Simulation summary

crystal; space group; theory; B0 [GPa]
Sc₁₅RuGe₃₂; Cm; DFT (r2SCAN); 87
UNbC2; R-3m; DFT (r2SCAN); 217
ZrCoCd; Cmcm; DFT (r2SCAN); 97
ordered Ba₀.₂Sr₀.₈O; I4/m; DFT (r2SCAN); 89
NiSi₃P₄; I-42m; r2SCAN+rVV10; 118
Ca₇MgIr₁₆O₄₈; P-1; DFT (r2SCAN); 112
takedaite (calcium orthoborate); -; DFT (r2SCAN); 97
AgGa₅Se₄S₄; P-42m; DFT (r2SCAN); 42
Pd3Pt2Sb; Cmmm; DFT (r2SCAN); 195
Ga₃₅CrN₃₆; Cm; DFT (r2SCAN); 196
Ba₃AlP₃; Cmce; r2SCAN+rVV10; 45
Cs₃BaCu₄(SO₄)₈; P1; r2SCAN+U; 37